Calculated properties

With r2SCAN+rVV10, we obtain for F7 Rb1 Sb2 (space group P2₁/c) a C11 of 33.5 GPa, a C12 of 26.3 GPa, a C13 of 12.0 GPa, a C22 of 55.1 GPa, a C23 of 18.0 GPa and a C33 of 36.7 GPa.

Calculations on BaCrSe2F (space group P21/m) with DFT-r2SCAN yield a mean Ba Bader volume of 26.1 Å^3, a mean Cr Bader volume of 10.6 Å^3, a mean Se Bader volume of 32.3 Å^3 and a mean F Bader volume of 13.8 Å^3.

With DFT-r2SCAN, we obtain for Au1 Ni2 Zn8 (space group C2/m) a ρλ along the worst axis of 13.6 ×10⁻¹⁶ Ω m².

Calculations on LiHgI (space group Cmcm) with r2SCAN+rVV10 yield a formation energy of -0.73 eV per atom.

Calculations on Ag2 Ga1 Ge1 Sr1 (space group Imm2) with DFT-r2SCAN yield an intensity reflection coefficient at 450 nm of 57 %, an intensity reflection coefficient at 550 nm of 51 %, an intensity reflection coefficient at 633 nm of 50 % and an intensity reflection coefficient at 650 nm of 49 %.

With r2SCAN+rVV10, we obtain for K4LaCe3S8 (space group R-3m) a formation energy of -2.16 eV per atom.

With DFT-r2SCAN, we obtain for Pd2 Pt4 Rh3 (space group C2/m) a shortest Pt–Pt distance of 2.72 Å, a shortest Rh–Rh distance of 2.72 Å, a first-neighbor distance r(Pd–Pt) of 2.73 Å and a first-neighbor distance r(Rh–Pd) of 2.74 Å.

Calculations on Al8 La1 Mg3 (space group P3m1) with DFT-r2SCAN yield a mean atoms-in-molecules (AIM) charge on La of 0.99 e, a mean atoms-in-molecules (AIM) charge on Mg of 1.50 e and a mean atoms-in-molecules (AIM) charge on Al of -0.69 e.

With r2SCAN+rVV10, we obtain for Na3 Nd1 Pr2 Se6 (space group C2/m) a first-neighbor distance r(Nd–Se) of 2.96 Å, a first-neighbor distance r(Pr–Se) of 2.98 Å and a first-neighbor distance r(Na–Se) of 3.03 Å.

With DFT-r2SCAN, we obtain for Bi7 La1 O24 Ti6 (space group P1) a Vzz at the La nucleus of 6.05 ×10²¹ V/m², a η of the EFG at La of 0.19, a size of the La NMR quadrupolar coupling CQ of 30.1 MHz and a highest nuclear quadrupole resonance frequency of lanthanum of 6.43 MHz.

With r2SCAN with spin–orbit coupling, we obtain for B2 Cu2 S1 Se3 (space group C2) a VB spin splitting of 20 meV, a valence-band linear Rashba/Dresselhaus spin-splitting coefficient of 0.32 eV Å and an energy separation of the spin-split conduction bands of 0.00 meV.

Calculations on Al1 Ga1 Ru2 (space group P4/mmm) with DFT-r2SCAN yield a first-neighbor distance r(Ru–Al) of 2.59 Å and a first-neighbor distance r(Ru–Ga) of 2.59 Å.